Within r2SCAN+SOC, orthorhombic Ta3Mo2Rh(010) surface (Cmmm) (20.1 Å thick) is found to have an electronic density of states near the Fermi level (within about 0.2 eV) of 0.644 states/eV per atom. Within PBEsol, rhombohedral FeNi6(10-11) surface (R-3) (8.2 Å thick) is found to have an electronic density of states near the Fermi level (within about 0.2 eV) of 1.261 states/eV per atom, a near-EF spin polarization of -74.28 % and a max. atomic spin moment ms of 2.800 μB. Within r2SCAN, the (10-11) surface of Ag7In6 (R-3m) (4.8 Å film) is found to have an electronic density of states near the Fermi level (within about 0.2 eV) of 0.461 states/eV per atom. cubic Ti3Ru(110) surface (Fm-3m) (6.6 Å thick) was studied in HSE06, where its electronic density of states near the Fermi level (within about 0.2 eV) equals 0.452 states/eV per atom, its near-EF spin polarization equals 5.66 % and its max. atomic spin moment ms equals 1.418 μB.